Computed values

Calculations on an O atom (bonded to 1 In and 2 Ga; 3.02 Å from the defect) at interstitial H (charge -1; as H on metal; nearest metals In at 1.8 Å, In at 1.9 Å, Zn at 2.6 Å, Ga at 2.8 Å and In at 3.4 Å) in amorphous InGaZnO4 of low density (5.24 g/cm³) with HSE06 on r²SCAN geometries (remark: such values missed their lab check; a learned potential made the glass; usually not the lowest form at this charge; includes a lasting rearrangement of the glass) yield a ¹⁷O quadrupole coupling constant (C_Q) of 4.85 MHz.